First-principles data

With r2SCAN+rVV10//rev-vdW-DF2, we obtain for Si adatom on Mo(111) (remark: the same calculation in rev-vdW-DF2 missed its lab check) an E_f (vs. SiH4(g), H2(g)) of -2.07 eV.

Calculations on the O-site F dopant in low-density a-InGaZnO4 (4.75 g/cc) (at an O site originally bonded to Ga at 1.86 Å, Zn at 1.96 Å, Zn at 2.00 Å, Zn at 2.07 Å, Fermi level at the conduction band minimum, against ½F2 and ½O2) with HISS (remark: a learned potential made the glass; not checked against measurements; one site in one model) yield an energy required to form the defect in charge state +1 of 0.08 eV and an energy required to form the defect in charge state -1 of 0.53 eV.

Calculations on adsorbed Rh(CO)2 on Rh(211) with rev-vdW-DF2 (remark: this method missed its lab check) yield a formation energy referenced to solid Rh and gas-phase CH4, H2O and H2 of 1.72 eV.

Calculations on N occupying the oxygen site in amorphous 4:2:3 In-Ga-Zn oxide (mean over 5 sites with 3 In + 1 Zn around the defect's anion, Fermi level at the conduction band minimum, against ½N2 and ½O2) with DFT-HSE06 (remark: a learned potential made the glass; not checked against measurements, and a related check on crystals missed) yield an energy required to form the defect in charge state -1 of 4.15 eV.

Calculations on extra H atom at an interstitial site near the amorphous Al2O3/amorphous InGaZn4O7 interface (4.4 Å into the amorphous InGaZn4O7 from interface 2, bonded to 1 O at charge +1, bonded to 1 In + 1 Zn at charge -1, Fermi level at the VBM of amorphous InGaZn4O7, against H2 molecules) with DFT-r2SCAN (remark: one site in one model; its depth differs with its charge; not checked against measurements) yield a formation energy of the -1 charge state of 2.45 eV.

Calculations on adsorbed IrHF5 on Ir(111) with rev-vdW-DF2 (remark: this method missed its lab check; some starts fell apart, so it may be short-lived) yield a formation energy w.r.t. Ir(s) + HF(g) + H2(g) of 2.78 eV.

With HSE06 (relaxed in HSE06), we obtain for F occupying the oxygen site in amorphous 5:1:6 In-Ga-Zn oxide (at an O site originally bonded to Zn at 2.02 Å, In at 2.14 Å, Zn at 2.24 Å, In at 2.36 Å, Fermi level at the conduction band minimum, against ½F2 and ½O2) (remark: a learned potential made the glass; not checked against measurements; one site in one model) an energy required to form the defect in charge state +1 of -1.56 eV.

Calculations on dmpd adsorbed on Ru(0001) (dmpd: 2,4-dimethylpentadienyl) with rev-vdW-DF2 (remark: this method missed its lab check) yield an E_f (vs. CH4(g), H2(g)) of 3.94 eV.

Calculations on W((CH3)3CN) adsorbed on Si-terminated tetragonal WSi2(112) with RPBE//rev-vdW-DF2 (remark: the same calculation in rev-vdW-DF2 missed its lab check) yield a formation energy referenced to solid W and gas-phase CH4, NH3 and H2 of 3.26 eV.

Calculations on interstitial F in amorphous In2O3 (mean over sites, Fermi level at the conduction band minimum, against ½F2) with DFT-r2SCAN (remark: a learned potential made the glass; not checked against measurements) yield an energy required to form the defect in charge state -1 of -2.85 eV.

Calculations on one F atom replacing one O atom in amorphous In-Ga oxide (In:Ga atomic ratio 1:2) (mean over 3 sites with 1 In + 1 Ga around the defect's anion, Fermi level at the conduction band minimum, against ½F2 and ½O2) with DFT-HSE06 (remark: a learned potential made the glass; not checked against measurements; some sites trap no further electrons; some of its traps are shallow in r2SCAN, and may ionise in a larger cell) yield an energy required to form the defect in charge state -1 of 0.20 eV.

With r2SCAN+rVV10//rev-vdW-DF2, we obtain for Me-amd adsorbed on Al/Ni-terminated NiAl(110) (Me-amd: N,N'-dimethylacetamidinate) (remark: the same calculation in rev-vdW-DF2 missed its lab check) an E_f [CH4(g)/NH3(g)/H2(g) reference] of 3.71 eV.